Within DFT-r2SCAN, monoclinic potassium pentafluoroantimonate(III) (No. 14) is found to have an electron density of states mass of 2.5 m_e, an effective density of conduction states at 300 K of 1e+20 per cm³, a distance to the next conduction band of 0.06 eV, a hole mass of 8.5 m_e, a hole density of states mass of 10 m_e and an effective density of valence states at 300 K of 8.4e+20 per cm³. C15H13ClN2O (P21) was studied in r2SCAN+rVV10, where its electron density of states mass equals 6.7 m_e, its effective density of conduction states at 300 K equals 4.3e+20 per cm³, its distance to the next conduction band equals 0.00 eV, its hole mass equals 7.3 m_e, its hole density of states mass equals 8.4 m_e and its effective density of valence states at 300 K equals 6.1e+20 per cm³. Within r2SCAN+U+rVV10, KMnInBr4 (P21/m) is found to have an electron density of states mass of 0.89 m_e, an effective density of conduction states at 300 K of 2.1e+19 per cm³, a distance to the next conduction band of its spin of 0.20 eV, a hole mass of 2.4 m_e, a hole density of states mass of 2.8 m_e and an effective density of valence states at 300 K of 1.2e+20 per cm³. Mg2ZnBN3 (P63/mmc) was studied in DFT-r2SCAN, where its electron density of states mass equals 0.27 m_e, its effective density of conduction states at 300 K equals 3.5e+18 per cm³, its distance to the next conduction band equals 0.44 eV, its hole mass equals 0.80 m_e, its hole density of states mass equals 2.6 m_e and its effective density of valence states at 300 K equals 1.1e+20 per cm³. Within DFT-r2SCAN, CsPb(CO3)F (P-6m2) is found to have an electron density of states mass of 0.84 m_e, an effective density of conduction states at 300 K of 1.9e+19 per cm³, a distance to the next conduction band of 1.76 eV, a hole mass of 0.85 m_e, a hole density of states mass of 1.5 m_e and an effective density of valence states at 300 K of 4.4e+19 per cm³. CaAg2TiS4 (I-42m) was studied in DFT-r2SCAN, where its electron density of states mass equals 1.1 m_e, its effective density of conduction states at 300 K equals 2.7e+19 per cm³, its distance to the next conduction band equals 0.47 eV, its hole mass equals 1.2 m_e, its hole density of states mass equals 1.8 m_e and its effective density of valence states at 300 K equals 6.2e+19 per cm³. Within r2SCAN+U, triclinic O8 S1 Ti3 (No. 1) is found to have an electron density of states mass of 3.3 m_e, an effective density of conduction states at 300 K of 1.5e+20 per cm³, a distance to the next conduction band of 0.19 eV, a hole mass of 8.9 m_e, a hole density of states mass of 11 m_e and an effective density of valence states at 300 K of 9.5e+20 per cm³. Within r2SCAN+rVV10, trigonal francium plutonium chloride (Fr<sub>2</sub>PuCl<sub>6</sub>) (No. 164) is found to have an electron density of states mass of 12 m_e, an effective density of conduction states at 300 K of 1e+21 per cm³, a distance to the next conduction band of its spin of 0.15 eV, a distance to the conduction bottom of the other spin of 1.07 eV, a hole mass of 13 m_e and a hole density of states mass of 11 m_e. Within r2SCAN+rVV10, monoclinic rubidium calcium neptunium bromide (RbCa<sub>2</sub>NpBr<sub>8</sub>) (No. 10) is found to have an electron density of states mass of 16 m_e, an effective density of conduction states at 300 K of 1.6e+21 per cm³, a distance to the next conduction band of its spin of 0.11 eV, a hole mass of 18 m_e, a hole density of states mass of 6.4 m_e and an effective density of valence states at 300 K of 4e+20 per cm³. orthorhombic Ba2 Mn1 O22 Sr6 Ti7 (No. 35) was studied in r2SCAN+U, where its electron density of states mass equals 2.7 m_e, its effective density of conduction states at 300 K equals 1.1e+20 per cm³, its distance to the next conduction band of its spin equals 0.00 eV, its hole mass equals 34 m_e, its hole density of states mass equals 13 m_e and its effective density of valence states at 300 K equals 1.1e+21 per cm³. Within DFT-r2SCAN, triclinic cesium barium plutonium oxide (Cs<sub>2</sub>BaPu<sub>3</sub>O<sub>12</sub>) (No. 2) is found to have an electron density of states mass of 5.5 m_e, an effective density of conduction states at 300 K of 3.2e+20 per cm³, a distance to the next conduction band of its spin of 0.04 eV, a distance to the conduction bottom of the other spin of 0.05 eV, a hole mass of 17 m_e and a hole density of states mass of 7.7 m_e. orthorhombic As1 Ba2 In1 Se5 (No. 36) was studied in r2SCAN+rVV10, where its electron density of states mass equals 1.5 m_e, its effective density of conduction states at 300 K equals 4.5e+19 per cm³, its distance to the next conduction band equals 0.00 eV, its hole mass equals 0.77 m_e, its hole density of states mass equals 2.5 m_e and its effective density of valence states at 300 K equals 9.9e+19 per cm³. Within r2SCAN+rVV10, monoclinic strontium tin sulfide (Sr<sub>2</sub>SnS<sub>3</sub>) (No. 15) is found to have an electron density of states mass of 1.7 m_e, an effective density of conduction states at 300 K of 5.6e+19 per cm³, a distance to the next conduction band of 0.03 eV, a hole mass of 0.63 m_e, a hole density of states mass of 2.8 m_e and an effective density of valence states at 300 K of 1.2e+20 per cm³. orthorhombic titanium tin oxide (Ti<sub>3</sub>Sn<sub>2</sub>O<sub>10</sub>) (No. 35) was studied in DFT-r2SCAN, where its electron density of states mass equals 1.2 m_e, its effective density of conduction states at 300 K equals 3.3e+19 per cm³, its distance to the next conduction band equals 0.19 eV, its hole mass equals 2.0 m_e, its hole density of states mass equals 1.8 m_e and its effective density of valence states at 300 K equals 6.3e+19 per cm³. Within r2SCAN+U, monoclinic As1 Co1 Mn1 O6 (No. 15) is found to have an electron density of states mass of 11 m_e, an effective density of conduction states at 300 K of 8.7e+20 per cm³, a distance to the next conduction band of its spin of 0.05 eV, a hole mass of 4.9 m_e, a hole density of states mass of 4.9 m_e and an effective density of valence states at 300 K of 2.7e+20 per cm³. Within DFT-r2SCAN, triclinic S28 Si4 Sn1 Y12 (No. 1) is found to have an electron density of states mass of 3.3 m_e, an effective density of conduction states at 300 K of 1.5e+20 per cm³, a distance to the next conduction band of 0.37 eV, a hole mass of 5.2 m_e, a hole density of states mass of 7.2 m_e and an effective density of valence states at 300 K of 4.9e+20 per cm³.